Formula & Space group & Theory & Elastic stiffness constant C$_{44}$ [GPa] & Voigt-Reuss-Hill Poisson ratio ν$_{VRH}$ & Polycrystalline longitudinal elastic wave velocity v$_l$ [km/s] & Shear sound speed (polycrystalline) [km/s] & Elastic Debye temperature θ$_D$ [K] \\
\hline
CsTl2InCl6 & R3 & PET-OMat-S (machine-learned potential) & 5.41 & 0.377 & 2.202 & 0.978 & 98.69 \\